{"formula": "bare cubic TaN(100), distorted versus amorphous SiO2 with 4.1 OH per nm²", "case": "initial uptake of Mo(CO)6 with no inhibitor, precursor at 10 Pa", "xc": "transition-state theory on optB88-vdW//r2SCAN+rVV10 (no better than guessing on published processes)", "remark": "r2SCAN+rVV10 missed its lab check on sticking probabilities; first steps on ideal surfaces, not a film's selectivity; one patch of a glass that a learned potential made; the slab has a lower form; this approach missed its lab check on selectivity; uptake on TaN(100) may be too high", "base-10 logarithm of the TaN(100)-to-SiO2 uptake rate ratio at 150 °C": 7.1, "base-10 logarithm of the TaN(100)-to-SiO2 uptake rate ratio at 250 °C": 6.6, "base-10 logarithm of the TaN(100)-to-SiO2 uptake rate ratio at 350 °C": 6.2}